Within WC, Ti6GeSi2 (P-62m, No. 189) is found to have an electronic DOS in a window of about ±0.2 eV centered on the Fermi energy of 0.614 states/eV per atom. Mo2AsP (Pmc2_1, No. 26) was studied in HSE06, where its electronic DOS in a window of about ±0.2 eV centered on the Fermi energy equals 0.330 states/eV per atom. AgCuZnGeTe4 (I-4, No. 82) was studied in r²SCAN-L, where its electronic DOS in a window of about ±0.2 eV centered on the Fermi energy equals 0.086 states/eV per atom. Within r2SCAN, TaW3N4 (Cmm2, No. 35) is found to have an electronic DOS in a window of about ±0.2 eV centered on the Fermi energy of 0.439 states/eV per atom. Within PBEsol, PtAg2CuAl4 (P3m1) is found to have an electronic DOS in a window of about ±0.2 eV centered on the Fermi energy of 0.184 states/eV per atom. Within SCAN, PdCuAsO (P4/nmm) is found to have an electronic DOS in a window of about ±0.2 eV centered on the Fermi energy of 0.533 states/eV per atom. PdIn2 (P4/nmm, No. 129) was studied in r²SCAN+SOC, where its electronic DOS in a window of about ±0.2 eV centered on the Fermi energy equals 0.247 states/eV per atom. TaAu (P4/nmm, No. 129) (-2.4% uniaxial strain along [100]) was studied in AM05, where its electronic DOS in a window of about ±0.2 eV centered on the Fermi energy equals 0.792 states/eV per atom and its mean magnitude of the group velocity on the Fermi surface equals 4.953 10⁵ m/s. Within PBEsol, Ti2MoAl (Fm-3m, No. 225) is found to have an electronic DOS in a window of about ±0.2 eV centered on the Fermi energy of 0.708 states/eV per atom, a mean magnitude of the group velocity on the Fermi surface of 3.174 10⁵ m/s, an orientationally averaged unscreened plasma frequency of 3.561 eV and a directionally averaged resistivity–mean free path product of 12.10 10⁻¹⁶ Ω m². Within WC, TiAl5 (C2/m, No. 12) (on the lattice of NiAl5) is found to have an electronic DOS in a window of about ±0.2 eV centered on the Fermi energy of 0.701 states/eV per atom. Within BLYP, MnFePtGa (F-43m) is found to have an electronic DOS in a window of about ±0.2 eV centered on the Fermi energy of 0.947 states/eV per atom, a mean magnitude of the group velocity on the Fermi surface of 1.783 10⁵ m/s, a spin polarization near the Fermi level of 16.65 % and a maximum local spin moment of 3.060 μB. Within HSE06, HfCo2Cu (P4/mmm) (on the lattice of HfRh2Cu) is found to have an electronic DOS in a window of about ±0.2 eV centered on the Fermi energy of 0.456 states/eV per atom, a spin polarization near the Fermi level of 14.27 % and a maximum local spin moment of 1.807 μB. CaScB4 (P6/mmm) was studied in revTPSS, where its electronic DOS in a window of about ±0.2 eV centered on the Fermi energy equals 0.220 states/eV per atom. Within PBEsol, SrRh2Zn (R-3m) is found to have an electronic DOS in a window of about ±0.2 eV centered on the Fermi energy of 0.759 states/eV per atom, a mean magnitude of the group velocity on the Fermi surface of 2.239 10⁵ m/s, a polycrystalline shear modulus in the Voigt-Reuss-Hill approximation of 32.32 GPa, a modulus of elasticity (Hill average) of 85.56 GPa, an elastic constant C11 of 217.3 GPa and an elastic constant C12 of 88.34 GPa. Within rev-vdW-DF2, BaYPd2Ga2 (P-3m1) is found to have an electronic DOS in a window of about ±0.2 eV centered on the Fermi energy of 0.726 states/eV per atom. Within GAM, AlHf4N4 (I4/m, No. 87) (at 8 GPa) is found to have an electronic DOS in a window of about ±0.2 eV centered on the Fermi energy of 0.447 states/eV per atom. Within r2SCAN, trigonal BaSi2 (P-3m1, No. 164) is found to have an electronic DOS in a window of about ±0.2 eV centered on the Fermi energy of 0.287 states/eV per atom, a mean magnitude of the group velocity on the Fermi surface of 5.720 10⁵ m/s, an orientationally averaged unscreened plasma frequency of 3.400 eV, a ħω_p,ab of 3.622 eV, a Drude plasma energy ħω_p along the c axis of 2.903 eV and a directionally averaged resistivity–mean free path product of 28.56 10⁻¹⁶ Ω m². TiAlSe (P4/nmm, No. 129) was studied in PBEsol, where its electronic DOS in a window of about ±0.2 eV centered on the Fermi energy equals 0.661 states/eV per atom, its polycrystalline shear modulus in the Voigt-Reuss-Hill approximation equals 42.99 GPa, its modulus of elasticity (Hill average) equals 113.6 GPa, its elastic constant C11 equals 142.0 GPa, its elastic constant C12 equals 125.8 GPa and its elastic constant C13 equals 62.55 GPa. Within HSEsol, Ni2Al3 (P6_3/mmc, No. 194) is found to have an electronic DOS in a window of about ±0.2 eV centered on the Fermi energy of 0.330 states/eV per atom. Within HSE06, YPtAs (P63mc) is found to have an electronic DOS in a window of about ±0.2 eV centered on the Fermi energy of 0.173 states/eV per atom. Sc4RuAg3 (P4/mmm, No. 123) was studied in HSE06, where its electronic DOS in a window of about ±0.2 eV centered on the Fermi energy equals 0.585 states/eV per atom. TiRu3 (Pm-3m, No. 221) was studied in LDA, where its electronic DOS in a window of about ±0.2 eV centered on the Fermi energy equals 1.115 states/eV per atom and its mean magnitude of the group velocity on the Fermi surface equals 4.463 10⁵ m/s. Within r²SCAN+rVV10, NbMoS2Se2 (P-6m2) is found to have an electronic DOS in a window of about ±0.2 eV centered on the Fermi energy of 0.532 states/eV per atom. beta-AuSe (C2/m) (+1.5% uniaxial strain along [001]) was studied in optB88-vdW, where its electronic DOS in a window of about ±0.2 eV centered on the Fermi energy equals 0.145 states/eV per atom.